Computed values

Crystal, Method, Remark, Result
"amorphous arsenic-selenium-sulfur (34 at.% As, 23 at.% Se and 43 at.% S)", r2SCAN+rVV10, a learned potential made the glass, ρ 3.511 g cm⁻³; Young's modulus of elasticity 15.6 GPa; average coordination number 2.34; average bond length d_avg 2.313 Å; formation energy E_f -0.0373 eV/atom
amorphous Si₁₅.₃Y₁₁.₆Ta₇.₂O₆₅.₉, HSE06, a learned potential made the glass, calculated band gap (tail states included) 5.25 eV
"amorphous gallium-germanium-selenium (23 at.% Ga, 42 at.% Ge and 35 at.% Se)", r2SCAN, a learned potential made the glass, DC dielectric constant 18.3
"amorphous germanium-antimony-tellurium (6 at.% Ge, 40 at.% Sb and 54 at.% Te)", r2SCAN+rVV10, a learned potential made the glass, ρ 5.781 g cm⁻³; Young's modulus of elasticity 19.8 GPa; average coordination number 2.68; average bond length d_avg 2.856 Å; formation energy E_f 0.0225 eV/atom
amorphous Zn₂₉.₈Sn₁₀.₉In₃.₁O₅₆.₂, r2SCAN+rVV10, a learned potential made the glass, ρ 6.062 g cm⁻³; Young's modulus of elasticity 102 GPa; mean coordination of the cations 4.78; average bond length d_avg 2.028 Å; formation energy E_f -1.65 eV/atom
amorphous Hf₂₆.₄Al₈.₃O₆₅.₃, r2SCAN, a learned potential made the glass, DC dielectric constant 15.8
amorphous Zr₂₈Ti₅.₃O₆₆.₇, r2SCAN+rVV10, a learned potential made the glass, ρ 5.261 g cm⁻³; Young's modulus of elasticity 132 GPa; mean coordination of the cations 6.42; average bond length d_avg 2.106 Å; formation energy E_f -3.60 eV/atom
amorphous SiN₁.₂₂₂ (density 2.805 g/cm³), r2SCAN, a learned potential made the glass, DC dielectric constant 8.68
amorphous In₁₉.₁Zn₁₂.₆Sn₉O₅₉.₃, r2SCAN+rVV10, a learned potential made the glass, ρ 6.513 g cm⁻³; Young's modulus of elasticity 103 GPa; mean coordination of the cations 5.25; average bond length d_avg 2.093 Å; formation energy E_f -1.71 eV/atom
amorphous Zr₁₉.₆Nb₁₀.₁Si₁.₉O₆₈.₄, r2SCAN, a learned potential made the glass, DC dielectric constant 21.7
"amorphous germanium-antimony-tellurium-selenium (25 at.% Ge, 24 at.% Sb, 23 at.% Te and 28 at.% Se)", r2SCAN+rVV10, a learned potential made the glass, ρ 5.349 g cm⁻³; Young's modulus of elasticity 24.3 GPa; average coordination number 2.79; average bond length d_avg 2.661 Å; formation energy E_f -0.0509 eV/atom
amorphous Zn₂₇.₄Ga₁₁.₃Mg₈.₅O₅₂.₈, r2SCAN, a learned potential made the glass, DC dielectric constant 12.3
amorphous Sn70In18Al6Ga6 oxide, r2SCAN+rVV10, a learned potential made the glass, ρ 6.418 g cm⁻³; Young's modulus of elasticity 120 GPa; mean coordination of the cations 5.70; average bond length d_avg 2.063 Å; formation energy E_f -1.84 eV/atom
amorphous Al52Y40Si8 oxide, r2SCAN+rVV10, a learned potential made the glass, ρ 3.884 g cm⁻³; Young's modulus of elasticity 113 GPa; mean coordination of the cations 5.15; average bond length d_avg 2.041 Å; formation energy E_f -3.47 eV/atom
"amorphous germanium-arsenic-antimony-tellurium (17 at.% Ge, 37 at.% As, 15 at.% Sb and 31 at.% Te)", r2SCAN+rVV10, a learned potential made the glass, ρ 5.362 g cm⁻³; Young's modulus of elasticity 25.8 GPa; average coordination number 2.90; average bond length d_avg 2.629 Å; formation energy E_f 0.0775 eV/atom
amorphous Al₁₈.₅Ta₁₂.₆La₃.₈O₆₅, r2SCAN with HSE06's shift, a learned potential made the glass, calculated band gap energy by the Tauc method 4.99 eV; refractive index at 633 nm 1.887